Simulation summary

Bi12GeO20 (I23), electrons | HSE06 with spin–orbit coupling | maximum PF/τ at room temperature: 6.5 ×10¹⁰ W/(m K² s) | maximum PF/τ at 600 K: 14 ×10¹⁰ W/(m K² s) | maximum PF/τ at 900 K: 19 ×10¹⁰ W/(m K² s)
Ba4O8SbY (Cmmm) | HSE06 | high-frequency relative permittivity: 3.70 | refractive index (RI): 1.92 | n_max − n_min: 0.034 | normal-incidence reflectance below the band gap: 0.100 | electronic polarizability: 27.0 Å³ per formula unit
CuIn5S4Se4 (P-42m), electrons | HSE06 with spin–orbit coupling | thermoelectric power (TEP) at 900 K with doping of 1e+18 per cubic centimetre: -415 μV K⁻¹ | thermoelectric power (TEP) at 900 K with doping of 1e+19 per cubic centimetre: -226 μV K⁻¹ | thermoelectric power (TEP) at 900 K with doping of 1e+20 per cubic centimetre: -83 μV K⁻¹
AlIn2O6Sc (R3) | r2SCAN | constant-volume specific heat capacity at 298 K: 0.473 J/(g K)
Zn2(PO4)(OH) (P-1) | r2SCAN | temperature coefficient of the conduction band edge at room temperature (fixed lattice): -0.39 meV/K | zero-point renormalization of the conduction band minimum at fixed lattice parameters: -208 meV | conduction band edge shift at room temperature (fixed lattice): -277 meV
AgCu2F8Si (P-1) | r2SCAN | average frequency weighted by the Ag partial VDOS: 74 1/cm | average frequency weighted by the Cu partial VDOS: 154 1/cm | average frequency weighted by the Si partial VDOS: 548 1/cm | average frequency weighted by the F partial VDOS: 323 1/cm
IPr3S8Si2 (C2/c), T = 600 K | r2SCAN | frequency below which phonons contribute 50% of κ_L in 100 nm grains: 37 1/cm | frequency below which phonons contribute 90% of κ_L in 100 nm grains: 153 1/cm
4H-Se2Sn | r²SCAN+rVV10 | frequency-pressure slope of the highest phonon mode: 1.8 cm-1/GPa | mode Grüneisen parameter γ(ω_max): 0.17 | minimum phonon Gruneisen parameter with a low-frequency cutoff of 50 cm-1: 0.13 | elastic bulk modulus: 25 GPa